{"formula": "GaTa2C MAX phase", "sg": "P6_3/mmc", "xc": "HSE06", "remark": "without LO-TO splitting", "highest-frequency Γ mode without LO–TO splitting [1/cm]": 692}
{"formula": "GeSSe", "sg": "Cc", "xc": "PET-MAD-S 1.6 (machine-learned potential)", "remark": "without LO-TO splitting", "highest-frequency Γ mode without LO–TO splitting [1/cm]": 375}
{"formula": "In2AuCu", "sg": "P4/mmm", "case": "at p = 10 GPa", "xc": "MACE-MPA-0 (machine-learned potential)", "remark": "without LO-TO splitting", "highest-frequency Γ mode without LO–TO splitting [1/cm]": 210}
{"formula": "Pb3Sn3S2Se4", "sg": "C2", "case": "-0.5% biaxial strain parallel to (010)", "xc": "r2SCAN", "remark": "without LO-TO splitting", "highest-frequency Γ mode without LO–TO splitting [1/cm]": 201}
{"formula": "Mo3Ti", "sg": "Immm", "xc": "PBEsol", "remark": "without LO-TO splitting", "highest-frequency Γ mode without LO–TO splitting [1/cm]": 304}
{"formula": "Ni4Fe3Ge", "sg": "P4/mmm", "case": "at p = 8 GPa", "xc": "PBEsol", "remark": "without LO-TO splitting", "highest-frequency Γ mode without LO–TO splitting [1/cm]": 318}
{"formula": "AgSbSn2", "sg": "P4/mmm", "xc": "PBEsol", "remark": "without LO-TO splitting", "highest-frequency Γ mode without LO–TO splitting [1/cm]": 107}
{"formula": "Pt3Mo", "sg": "Pm-3m", "xc": "LDA", "remark": "doubtful; without LO-TO splitting", "highest-frequency Γ mode without LO–TO splitting [1/cm]": 171}
{"formula": "In2PAs", "sg": "P3m1", "case": "-1.2% biaxial strain parallel to (0001)", "xc": "r2SCAN", "remark": "without LO-TO splitting", "highest-frequency Γ mode without LO–TO splitting [1/cm]": 331}
{"formula": "ZrHfGe", "sg": "P4/nmm", "xc": "MACE-MPA-0 (machine-learned potential)", "remark": "without LO-TO splitting", "highest-frequency Γ mode without LO–TO splitting [1/cm]": 186}
{"formula": "Al2RuTi", "sg": "P-6m2", "xc": "r2SCAN", "remark": "without LO-TO splitting", "highest-frequency Γ mode without LO–TO splitting [1/cm]": 363}
{"formula": "LaAuSe2", "sg": "Pnnm", "case": "-4.5% biaxial strain in the (010) plane", "xc": "r2SCAN", "remark": "without LO-TO splitting", "highest-frequency Γ mode without LO–TO splitting [1/cm]": 232}